First-principles data

When the reaction O-Si(OH)(OEt)2* + H2O → O-Si(OH)2(OEt)* + EtOH (co-reactant's ligand exchange; following O-H* + Si(OEt)4 → O-Si(OEt)3* + EtOH and then O-Si(OEt)3* + H2O → O-Si(OH)(OEt)2* + EtOH; the grafted Si is bonded to one O of the surface) on α-cristobalite SiO2(101) with 4.9 single silanols per nm² (1.63 nm² cell) is calculated with r²SCAN+rVV10 (remark: charges from the smooth valence density), the net Bader charge of the reacting Si at the TS is 3.24 e.